Simulation summary

exchange reaction AlH(CH3)2(g) + SiH2I2(g) → Al(CH3)2I(g) + SiH3I(g); ωB97X-D3(BJ); entropy of the singlet transition state relative to the separated reactants at 298 K and 1 bar -175.6 J/(mol K); ZPVE term in the enthalpy barrier for the singlet channel with respect to infinitely separated reactants 9.0 kJ mol⁻¹
the gas-phase oxidative addition Pt(acac)2 + H2O → PtH(acac)2(OH), acac: acetylacetonate; ωB97X-D3(BJ); entropy of the singlet transition state relative to the separated reactants at 298 K and 1 bar -132.4 J/(mol K); ZPVE term in the enthalpy barrier for the singlet channel with respect to infinitely separated reactants -3.2 kJ mol⁻¹
homogeneous gas reaction MoBr4 + H → MoBr3 + HBr (abstraction by H); ωB97X-D3(BJ); activation entropy at 298 K and 1 bar (from separated reactants, quartet path) -77.4 J/(mol K); zero-point contribution to the activation enthalpy (from separated reactants, quartet path) 1.6 kJ/mol
exchange reaction SiH2I2(g) + Zn(C2H5)2(g) → SiHI2CH2CH3(g) + ZnH(C2H5)(g); ωB97X-D3(BJ); entropy of the singlet transition state relative to the separated reactants at 298 K and 1 bar -179.3 J/(mol K); ZPVE term in the enthalpy barrier for the singlet channel with respect to infinitely separated reactants 3.2 kJ mol⁻¹
gas-phase oxygen transfer Ru(PhEt) + N2O → RuO(PhEt) + N2, PhEt: ethylbenzene; ωB97X-D3(BJ) (ωB97X-V for some structures); entropy of the singlet transition state relative to the separated reactants at 298 K and 1 bar -169.9 J/(mol K); ZPVE term in the enthalpy barrier for the singlet channel with respect to infinitely separated reactants 3.4 kJ mol⁻¹
gas-phase silylation Ni(tmeda)Cl2 + Si2H6 → Ni(tmeda)(SiH3)Cl + SiH3Cl, tmeda: tetramethylethylenediamine; ωB97X-D3(BJ); entropy of the singlet transition state relative to the separated reactants at 298 K and 1 bar -189.1 J/(mol K); ZPVE term in the enthalpy barrier for the singlet channel with respect to infinitely separated reactants 6.5 kJ mol⁻¹
the gas-phase reaction Ru(tmm)(CO)2 + Si(OH)(CH3)(OSiH3)2 → RuH(OSi(CH3)(OSiH3)2)(tmm)(CO)2, second reactant: a molecular model of a silanol beside a methyl; surface modeled: a low-k organosilicate; tmm: trimethylenemethane; ωB97X-D3(BJ); transition-state entropy relative to the separated reactants at 298 K and 1 bar for the triplet pathway -176.8 J/(mol K); ΔZPE‡ relative to separated reactants (triplet path) -19.2 kJ mol⁻¹
gas-phase reaction WF6 + Si(OH)2(OSiH3)2 → W(OSi(OH)(OSiH3)2)F5 + HF, second reactant: a molecular model of a geminal silanol; surface modeled: silica; ωB97X-D3(BJ); entropy of the singlet transition state relative to the separated reactants at 298 K and 1 bar -186.3 J/(mol K); ZPVE term in the enthalpy barrier for the singlet channel with respect to infinitely separated reactants -1.4 kJ mol⁻¹